Simulation summary

crystal, space group, functional, Seebeck coefficient calculated with AMSET at 900 K and an electron concentration of 10¹⁹ cm⁻³ [uV/K], polar optical phonon scattering rate of electrons in the pure crystal at 900 K [per ps], fraction of electron scattering due to polar phonons in the pure crystal at 900 K [%], electrical conductivity at an electron concentration of 10¹⁹ cm⁻³ and 900 K (AMSET) [S/cm]
Cd4BeTe5, I-4, "AMSET without the carriers' screening of phonons (r2SCAN's bands fitted to HSE06's, with spin-orbit coupling)", -188, 96.3, 94, 142